Computed values

[AM05] In2GaBAs4 in I-42m, No. 121 (remark: doubtful: it includes the strain energy of another functional's geometry): E_f = -0.05 eV/atom
[LDA] NaAc2FeSe6 in Fm-3m, No. 225 (remark: doubtful: it includes the strain energy of another functional's geometry): E_f = -1.02 eV/atom
[r2SCAN+rVV10] Al3B4P5As2 in Imm2, No. 44 (remark: doubtful: it includes the strain energy of another functional's geometry): E_f = -0.31 eV/atom
[LDA] RuRh2CoAl4 in R-3m (remark: doubtful: it includes the strain energy of another functional's geometry): E_f = -0.88 eV/atom